First-principles data

Calculations on Zr2Al (Cmcm, no. 63) with HSE06 yield a calculated energy gap of 0.00 eV. Experiment gives Zr2Al (phase not stated) a band gap of 0 eV (metallic, no gap). Calculations on Ruddlesden-Popper Sr2HfO4 with CAM-B3LYP yield a calculated energy gap of 8.48 eV. With HISS, we obtain for the (001) facet of ReO3-type CaZrF6 (4.3 Å film) a calculated energy gap of 9.18 eV. With HISS, we obtain for the (10-10) surface of CsVMo2O8 (P-3m1) (14.7 Å film) a calculated energy gap of 2.97 eV. With HSE06+D3, we obtain for SnSiS2Se2 (P1, no. 1) a calculated energy gap of 0.92 eV. With HSE06, we obtain for the (110) facet of ZnGaBi (F-43m, no. 216) (13.9 Å film) a calculated energy gap of 0.00 eV. Calculations on the (110) facet of NbIr8 (I4/mmm, no. 139) (5.8 Å film) with PBEsol+DMFT yield a calculated energy gap of 0.00 eV. Calculations on Pd2SeTeS2 (P1, no. 1) with MS-PBEl yield a calculated energy gap of 0.00 eV. With r²SCAN, we obtain for La3Zn2Sn2 (Immm, no. 71) a calculated energy gap of 0.00 eV. With PBEsol, we obtain for the (010) facet of In5As2Sb3 (Cm, no. 8) (6.7 Å film) a calculated energy gap of 0.22 eV. Measurements on bulk InAs0.4Sb0.6 (alloy, F-43m) find an optical gap of 0.1 eV (298 K, approximate composition of gap minimum; may be raised by Moss-Burstein shift, optical absorption). With optB88-vdW, we obtain for the (001) facet of Ba2Si (Pnma, no. 62) (14.9 Å film) (remark: doubtful: the gap is so narrow that the bands may be crossed or inverted) a calculated energy gap of 0.04 eV. Calculations on Ti2MoIr3Si3 (Amm2) with PBEsol yield a calculated energy gap of 0.00 eV.